Calculated properties

Compound & Space group & Functional & Result \\
\hline
rhodium monoboride & Immm, orthorhombic & HSE06 & electronic DOS in a window of about ±0.2 eV centered on the Fermi energy 0.309 states/eV per atom; ⟨vF⟩ 4.479 10⁵ m/s \\
manganese disilicide & I4/mcm, tetragonal & PET-OMat-S (machine-learned potential) & formation energy per atom -0.22 eV per atom \\